First-principles data

Crystal; Symmetry; System; Functional; Result; measured
ZnGe8S; #44; -; DFT-r2SCAN; magnetic moment per atom 0.0 Bohr magnetons per atom; -
Ag2Sn2Te3 (110) surface; #14; -; r2SCAN+rVV10; surface energy σ 0.4 J m-2; -
BeCP2; #122; -; r2SCAN+rVV10; incompressibility 141 GPa; -
Li12Ca2La2Te3; #166; -; r2SCAN, for the best-conducting or the mean polarisation; energy of the first plasmon for the polarisation of highest conductivity or averaged over polarisations 2.84 eV; -
MgNb2O4; #58; -; r2SCAN, of the electrons alone, at long wavelengths; "double refraction 1.372; refractive index 2.880"; -
K2Mg2(SO4)3; P213; -; DFT-HSE06; "calculated direct band gap 7.62 eV; mass density 2.77 g/cm3; energy above the convex hull of competing phases -31 meV/atom"; density = 2.83 g/cm³ (langbeinite, specific gravity)
CsCuO; #63; temperature: 900, bands: hse06, carriers: electrons, doping: 19; perturbation theory (r2SCAN+U); electronic contribution to the dielectric constant as entered in AMSET 3.5; -
YGeSbTe4; #62; temperature: 900, bands: hse06, carriers: holes, doping: 19; r2SCAN's bands fitted to HSE06's (with spin-orbit coupling); E_g used (HSE06+SOC) 0.54 eV; -